{"formula": "monoclinic HfO₂, space group P21/c, doped with lanthanum (6.25% of cation sites) and containing 1.56% compensating oxygen vacancies", "case": "epitaxially strained to the (001) plane of the polar phase at +1% biaxial strain, in its own lowest-energy orientation, single Hf₃₀La₂O₆₃ SQS", "xc": "r2SCAN", "remark": "not checked against measurements", "shortest edge of the pseudocubic cell [Å]": 5.107, "middle edge of the pseudocubic cell [Å]": 5.259, "longest edge of the pseudocubic cell [Å]": 5.334}
{"formula": "adsorbate-free W(110)", "case": "O atom (in C5MoO5; bonded to C; one of 3 alike) of the adsorbed product of the step Mo(CO)6 → Mo(CO)5* + CO*, surface coverage 0.88 nm⁻²", "xc": "r²SCAN on r²SCAN+rVV10 geometries", "remark": "the product may have lower forms; a charge-transfer final state, so the main line may lie higher", "Bader charge of O (with the core hole, counting its charge) [e]": -0.72, "adsorbate's gain of Bader electrons with the core hole (which overstates the charge transfer)": 0.93}
{"formula": "pristine NiSi(010) in the Pnma setting with b as the smallest lattice parameter", "case": "surface Ni atom (bonded to H and 4 Si, and to Si of the adsorbate; 0.3 Å above the adsorbate-free surface's top heavy atom) beside intact adsorbed SiH(NMe2)3, surface coverage 0.89 nm⁻²", "xc": "r²SCAN ΔSCF on r²SCAN+rVV10 geometries", "remark": "its lab check passed, but had no case like this; the thin slab distorts; the surface is metastable, as it has a lower form; its calibration, in a metal, may not carry over; at best metastable, as a reacted form is lower", "core-level Ni 2p3/2 binding energy (from the Fermi level, calibrated to one measured line) [eV]": 853.81}
{"formula": "wurtzite GaN with Sc on an Ga site paired with a vacant N site at the 180° domain wall on (101̄0)", "case": "zigzag inversion domain boundary IDB*, charge state +1, defect at fractional coordinates (0.333, 0.667, 0) and (0.333, 0.667, -0.5) of the non-polar parent cell, one defect per 99 Å² of wall", "xc": "LDA on r²SCAN+rVV10 geometries", "remark": "not checked against measurements; uncorrected for its images' field, which can attract the wall", "binding energy to the wall (positive if they attract) [eV]": 0.416, "size of its energy difference between the two domains [eV]": 0.061}
{"formula": "SiF2 adsorbed on Ru(0001)", "xc": "optB88-vdW//rev-vdW-DF2", "remark": "the same calculation in rev-vdW-DF2 missed its lab check", "adsorption energy (negative if bound) [eV]": -2.70, "formation energy (against HF(g), SiH4(g) and H2(g)) [eV]": -3.90}
{"formula": "CH2NH adsorbed on Si-terminated CoSi2(111)", "xc": "rev-vdW-DF2", "remark": "this method missed its lab check", "adsorption energy (negative if bound) [eV]": -1.62, "formation energy (against CH4(g), NH3(g) and H2(g)) [eV]": 0.78}
{"formula": "gaseous GeH2FCl", "case": "name: chlorofluorogermane", "xc": "ωB97M-V without VV10//ωB97X-D3(BJ)", "remark": "not checked against measurements", "mean static electronic polarizability [Å³]": 6.60}
{"formula": "Si(100)-(2×1):H with one H on each dimer atom", "case": "etch step (*Si)2(*SiH)SiH + Cl2(g) → (*Si)(*SiH)SiHCl + *SiCl (Cl2 breaking the Si-Si back bond), A = 1.18 nm² per surface cell", "xc": "r²SCAN+rVV10", "remark": "other bonds change too; the saddle covers only part of the step", "Si-Cl distance at the transition state (a bond that the reaction forms, shorter of two) [Å]": 2.21, "Si-Cl distance at the transition state (a bond that the reaction forms, longer of two) [Å]": 5.58, "Cl-Cl distance at the transition state (a bond that the reaction breaks) [Å]": 2.75, "Si-Si distance at the transition state (a bond that the reaction breaks) [Å]": 2.37, "lower bound on the transition state's imaginary frequency [cm-1]": 20}
{"formula": "dissociative electron attachment to gas-phase PbOCl yielding O⁻ and PbCl", "xc": "ωB97M-V//ωB97X-D3(BJ)", "remark": "not checked against measurements", "thermochemical threshold energy at 0 K [eV]": 1.16}
{"formula": "amorphous InGaZnO₄ generated with a cooling rate of 3 K/ps", "case": "O atom (bonded to 1 In and 2 Ga; 3.18 Å from the defect) at interstitial H (charge +1; as a hydroxyl; nearest metals Ga at 2.3 Å, Ga at 2.6 Å, In at 2.8 Å, In at 3.1 Å and In at 3.1 Å)", "xc": "r2SCAN", "remark": "not checked against measurements; a learned potential made the glass; without the cell's charged background, about 0.2 eV higher per unit of positive charge; with the core hole its sign may differ", "initial-state O 1s binding-energy shift (relative to its element's mean in the defect-free film) [eV]": 0.64, "initial-state O 1s binding-energy shift (relative to the same atom without the defect) [eV]": 0.18}
{"formula": "gas-phase reaction ReEt(CO)5 → Re(CO)5 + Et", "xc": "ωB97M-V//PBE0-D3(BJ)", "bond dissociation enthalpy at 298 K [kJ/mol]": 220.1, "Gibbs energy of reaction at 298 K and 1 bar [kJ/mol]": 167, "Gibbs energy of reaction at 500 K and 1 bar [kJ/mol]": 130, "Gibbs energy of reaction at 700 K and 1 bar [kJ/mol]": 93}
{"formula": "Hf on In's site with added H near the interface of amorphous Al2O3 on bixbyite In2O3(001)", "case": "3.7 Å into the bixbyite In2O3 from interface 1", "xc": "HSE06", "remark": "one site in one model; not checked against measurements", "binding energy (positive if bound) relative to a free H atom (Fermi level at the VBM of bixbyite In2O3) [eV]": 4.56, "binding energy (positive if bound) relative to a free H atom (Fermi level at mid-gap of bixbyite In2O3) [eV]": 3.26, "binding energy (positive if bound) relative to a free H atom (Fermi level at the CBM of bixbyite In2O3) [eV]": 1.96}
{"formula": "layered hexagonal (held flat) AlN with Ca on 8.33% of the cation sites and Si on 8.33% of the cation sites", "case": "clamped to the wurtzite phase's (0001) plane at +1% biaxial strain, one quasi-random Al40Ca4Si4N48 cell", "xc": "r²SCAN+rVV10", "mean Bader charge of Al [e]": 2.52, "mean Bader charge of Ca [e]": 1.34, "mean Bader charge of Si [e]": 3.17, "mean Bader charge of N [e]": -2.48}
{"formula": "amorphous In-Ga-Zn oxide (In:Ga:Zn = 1:1:2)", "case": "O atom (of a hydroxyl; neighbours Ga at 1.95 Å (which has 4 O), Zn at 2.01 Å (4 O), In at 2.35 Å (5 O); H at 0.981 Å; 0.98 Å from the defect) at interstitial H (charge +1; as a hydroxyl; nearest metals Ga at 2.5 Å, Zn at 2.6 Å, Zn at 2.6 Å, Ga at 2.7 Å and In at 2.7 Å)", "xc": "r²SCAN ΔSCF", "remark": "a learned potential made the glass; without the cell's charged background, about 0.2 eV higher per unit of positive charge", "core-level O 1s binding-energy shift (relative to its element's mean in the defect-free film) [eV]": 1.80}
{"formula": "fluorinated bixbyite In2O3(111), with 3.4 F per nm²", "case": "reaction In* + F* + Hacac(g) → In(acac)* + HF(g) at a top In atom (originally bonded to 3 O and 3 F), 1.78 nm² cell", "xc": "RPBE//r²SCAN+rVV10", "remark": "not checked against measurements; a state may be metastable", "reaction energy of the ligand's uptake [eV]": 0.74}
{"formula": "CaCo2Si2", "sg": "I4/mmm", "xc": "r²SCAN + SOC", "remark": "not checked against measurements", "Fermi surface area summed over both spins [Å⁻²]": 18.8, "mean Fermi velocity [×10⁵ m/s]": 5.63, "density of states at the Fermi level [states/(eV atom)]": 0.317}
{"formula": "gaseous TiI2", "case": "name: titanium diiodide", "xc": "CCSD(T)//ωB97X-D3(BJ)", "vertical ionization energy [eV]": 8.07}
{"formula": "free-standing (110) slab of monoclinic (P21/c) HfO₂ with 8 cation layers", "case": "with 1 adsorbed HCl per face in a 38 Å² surface unit cell", "xc": "r²SCAN+rVV10", "remark": "not checked against measurements", "change from the bulk in the spacing between cation layers 1 and 2 (counted from the surface, mean of both faces) [%]": -8.0, "change from the bulk in the spacing between cation layers 2 and 3 (counted from the surface, mean of both faces) [%]": 3.4, "change from the bulk in the spacing between cation layers 3 and 4 (counted from the surface, mean of both faces) [%]": -2.0, "change from the bulk in the spacing between cation layers 4 and 5 (counted from the surface, mean of both faces) [%]": 1.3}
{"formula": "amorphous SiOC (9 at.% C, no H, modeled as Si₄₂C₁₀O₆₄)", "case": "reaction Si-C + HF → Si-F + H-C of one molecule with one Si-C bond, for cleavage of one typical Si–C bond of length 1.89 Å, Si center bound to 2 O and 2 C, departing C bound to 4 Si, angles at C of 82°, 112° and 120° to the bond", "xc": "r²SCAN+rVV10", "remark": "the glass is a bond-switching model", "zero-point correction to the energy of the molecule beside the bond before it reacts (relative to the free gas and the empty glass) [eV]": 0.07, "zero-point correction to the transition-state energy (relative to the free gas and the empty glass) [eV]": -0.04, "zero-point correction to the reaction energy (from the free gas and the empty glass) [eV]": 0.14}
{"formula": "one Na atom on free-standing graphene with a divacancy whose 4 rim atoms are replaced by N and O in turn", "xc": "RPBE on r²SCAN+rVV10 geometries", "remark": "the same calculation in r2SCAN+rVV10 missed its lab check", "binding energy (at its deepest site, against the free atom, positive if bound) [eV]": 2.03, "energy relative to the free atom (at the transition state for passing through) [eV]": -0.77, "energy relative to an adatom on the pristine sheet (at its deepest site) [eV]": -1.59, "energy relative to an adatom on the pristine sheet (at the transition state for passing through) [eV]": -0.33}
{"formula": "methylated amorphous SiO₂ with 2.8 Si-CH₃/nm² and 1.4 OH/nm² (model of SiOCH)", "case": "reaction OH* + BuNH2 → C4H10N* + H2O (BuNH2 = butylamine), slab cell with a surface area of 1.45 nm²", "xc": "r²SCAN+rVV10", "remark": "not checked against measurements; one patch of a glass that a learned potential made; the slab may have a lower form", "reaction energy (from the separated reactants to the adsorbed products) [eV]": -0.22, "reaction energy (from the separated reactants to the separated products) [eV]": 0.20, "desorption energy of the gaseous product [eV]": 0.42}
{"formula": "α-Al2O3", "sg": "R-3c", "case": "Si on Al's site next to a vacancy of Al, charge -1, spin 1/2, about C1 symmetry, nucleus: Si with 6 O at 1.75 to 1.88 Å, part of the defect, 5.48 Å from the atom with the most spin", "xc": "r²SCAN on HSE06 geometries", "net spin on the atom (in its Voronoi cell) [electrons]": 0.000}
{"formula": "gas-phase dissociative electron attachment e⁻ + InMe2(acac) → InMe(acac)⁻ + CH3", "case": "acac: acetylacetonato", "xc": "PBE0-D3(BJ)//ωB97X-D3(BJ)", "remark": "not checked against measurements", "thermochemical threshold energy at 0 K [eV]": 1.26}
{"formula": "Sc-substituted wurtzite GaN (33.3% cation-site substitution)", "case": "σ = 0, Ga₃₂Sc₁₆N₄₈ SQS (one configuration), homogeneous P reversal, wurtzite → h-BN-like → inverted wurtzite", "xc": "r²SCAN+rVV10", "spontaneous polarization (half the charge switched along c) [μC/cm²]": 116.5, "mean travel of the anions relative to the cations [Å]": 1.179, "effective charge of an anion over its travel [e]": -3.02}
{"formula": "first transition state in the aqueous oxidation of the Ge-Si bond of GeH2-Si on an edge of a ten-atom cage cut from silicon and capped with H, as on a (100) face, with Si elsewhere (a cluster model of SiGe) by HO2⁻", "case": "3 further explicit waters, etchant at 1 mol/L, multistep oxidation; at this point: Si-O forms", "xc": "B3LYP-D4/C-PCM", "Ge-Si distance (bond to the leaving group) [Å]": 2.393, "magnitude of the imaginary frequency [cm-1]": 69}
{"formula": "gas-phase dissociative ionization e⁻ + Ir(EtCp)(C2H4)2 → Ir(EtCp)(C2H4)⁺ + C2H4 + 2 e⁻", "xc": "r²SCAN-D4//ωB97X-D3(BJ)", "remark": "not checked against measurements", "thermochemical threshold energy at 0 K [eV]": 8.74}
{"formula": "Ru₂Al₃", "sg": "I4/mmm", "case": "F at a vacancy trap on the Ru sublattice, F uptake from HF with H₂ evolution, at a site bordered by 5 Al, counting the cost of creating the vacancy by moving one Ru to its elemental phase", "xc": "r2SCAN", "remark": "not checked against measurements", "solution energy (without zero-point energy) [eV]": 2.05, "solution energy (with zero-point energy) [eV]": 1.97}
{"formula": "4H-SiC", "case": "In_C center, polytype 4H, h-type C site, defect charge +2, unpaired electrons: 3, carrier scattering omitted, 1E20 defects/cm3, temperature 300 K, relaxation-time approx.", "xc": "r²SCAN + T-matrix and Boltzmann transport", "remark": "this method missed its lab check on dopants that give free carriers; the defect's scattering is probably a little low; leaves out scattering by the defect's spin or reorientation", "phonon frequency (below which 50% of the heat is carried) [THz]": 4.4, "phonon mean free path (below which 50% of the heat is carried) [nm]": 250}
{"formula": "pair of neutral Na and V atoms in vacuum", "case": "zero of energy at infinitely separated atoms, lowest electronic state obtained", "xc": "scalar-relativistic LDA", "remark": "not checked against measurements", "interaction energy (1 Å apart) [eV]": 54.92, "interaction energy (1.1 Å apart) [eV]": 35.16, "interaction energy (1.2 Å apart) [eV]": 22.25, "interaction energy (1.3 Å apart) [eV]": 14.07, "interaction energy (1.4 Å apart) [eV]": 8.977, "interaction energy (1.5 Å apart) [eV]": 5.812}
{"formula": "gaseous ICl", "case": "name: iodine monochloride", "xc": "ωB97X-D3(BJ)", "Hirshfeld charge on the I atom [e]": 0.10, "Hirshfeld charge on the Cl atom [e]": -0.10}
{"formula": "amorphous Hf₂Si₂O₅N₂ with one added Ru atom", "case": "charge state +2, EF at midgap, averaged over the lowest-energy site of each cell", "xc": "HSE06 on r²SCAN geometries", "remark": "not checked against measurements; a learned potential made the glass", "solution energy (against a free Ru atom) [eV]": -3.00}
{"formula": "LiMg₂Ga", "sg": "Fm3̄m", "case": "r2SCAN-optimized geometry", "xc": "LAK", "ballistic conductance per area (across the (001) plane) [×10¹⁵ S/m²]": 0.355, "ballistic conductance per area (across the (110) plane) [×10¹⁵ S/m²]": 0.358, "ballistic conductance per area (across the (111) plane) [×10¹⁵ S/m²]": 0.356}